Computed values

| Compound | Symmetry | Theory | Result |
|---|---|---|---|
| Mg4Zn5 | I4/mmm | r2SCAN | reflectance (λ = 450 nm) 86 %; reflectance (λ = 550 nm) 86 %; reflectance (λ = 633 nm) 85 %; reflectance (λ = 650 nm) 84 % |
| Na$_{2}$V(SO$_{4}$)F$_{3}$ | No. 2 | r²SCAN+U | main component V$_{zz}$ of the EFG tensor at S -2.63 ×10²¹ V/m²; sulfur electric field gradient (EFG) asymmetry parameter 0.93; abs(C$_{Q}$) for S 4.42 MHz; highest nuclear quadrupole resonance frequency of sulfur 2.50 MHz |
| HgGaSCl | P3m1 | r²SCAN+rVV10 | in-plane (ab) hole effective mass 0.48 m_e; c-axis hole effective mass 1.6 m_e |
| MgMnGe$_{2}$O$_{6}$ | No. 15 | r²SCAN+U | electron mass 6° off the c-axis 0.35 m_e; electron effective mass at 6° from the normal to the bc plane 0.38 m_e; electron effective mass along b 0.40 m_e |
| Ba$_{2}$LaGaSe$_{5}$ | No. 36 | r²SCAN+rVV10 | average Bader volume of Ba 27.1 Å³; average Bader volume of La 22.0 Å³; average Bader volume of Ga 15.1 Å³; average Bader volume of Se 36.4 Å³ |
| Cs$_{2}$MoC$_{2}$O$_{4}$S$_{5}$ | No. 33 | r2SCAN | d$_{NN}$(C–O) 1.23 angstrom; d$_{NN}$(Mo–O) 1.69 angstrom; d$_{NN}$(C–S) 1.72 angstrom; nearest-neighbour S–S distance 2.06 angstrom; d$_{NN}$(Cs–O) 3.08 angstrom |
| CsV$_{3}$O$_{6}$(TeO$_{3}$)$_{2}$ | No. 173 | r2SCAN | heat of formation -2.0 eV/atom |
| CaMg5Bi4 | P-3m1 | r²SCAN+rVV10 | modulus of elasticity in shear 21.0 GPa; Young's modulus 53.8 GPa; lateral contraction ratio ν 0.28; ρ$_{calc}$ 5.78 g/cm3; hydrostatic bulk modulus 41.1 GPa; universal elastic anisotropy index 0.23 |
| FeCoNiGa | No. 216 | r²SCAN + SOC | orbital moment of Fe for a-axis magnetisation 0.041 μ_B; orbital moment of Co for a-axis magnetisation 0.049 μ_B; orbital moment of Ni for a-axis magnetisation 0.035 μ_B |
| Sc5NbC4 | C2/m | r2SCAN | d$_{NN}$(Sc–C) 2.23 angstrom; d$_{NN}$(Nb–C) 2.28 angstrom |
| Ba$_{2}$YFe$_{3}$O$_{8}$ | No. 123 | r²SCAN+U | electron occupation of the 2p subshell per oxygen atom 5.2; occupied O 2p band center relative to the valence band maximum -3.20 eV |
| Li$_{2}$MnVF$_{6}$ | No. 146 | r²SCAN+U shifted to the HSE06 gap | n(0) 1.49; optical permittivity ε$_{opt}$ 2.22; real part of the complex refractive index at 589 nm 1.50; zero-frequency electronic birefringence Δn(0) 0.001; Δn at 589 nm 0.002; Abbe number (ν$_{d}$) 65 |
| zirconium sulfate | No. 62 | r²SCAN shifted to the HSE06 gap | n (E ∥ a, λ = 589 nm) 1.82; refractive index at 589 nm for light polarized along b 1.81; c-axis refractive index at 589 nm 1.79 |
| AgScMo$_{2}$O$_{8}$ | No. 164 | r2SCAN | volume per atom 16 Å³/atom |
| Ba2EuTaO6 | R-3 | r2SCAN | slope of E$_{g}$ versus pressure 11.3 meV/GPa; computed hydrostatic deformation potential of the gap (dE_g/dlnV) -1.56 eV; computed logarithmic volume derivative of the minimum direct bandgap -1.19 eV; relative change in magnetic moment per unit volumetric strain, (dM/M)/(dV/V) 0.13; hydrostatic bulk modulus 139 GPa |
| Sr$_{3}$Pt$_{2}$O$_{6}$ | No. 15 | r2SCAN | volume per atom 14 Å³/atom |